Cu3 Ni1 (P4/mmm, no. 123), neutral Ni antisite on the Cu site (next to 12 Cu), 32-site supercell, μ_Ni at the Ni-rich limit
functional: r²SCAN+rVV10
E_form: 0.21 eV